crystal; space group; method; result
ordered Ta0.5Nb0.5; P4/nmm; MACE-MPA-0 (machine-learned potential); lowest zone-center optical phonon frequency (negative if imaginary) 31.34 cm^-1
Rb4NiCr2O6; C2/m; r2SCAN; highest spin magnetic moment among all atomic sites 2.790 Bohr magnetons
AsSbSTe2; Cm; PET-OMAD-S (machine-learned potential); average volume per atom 27.0 Å^3/atom
FeCo2Pd; P4mm; revPBE; net magnetic moment μ 1.64 μB/atom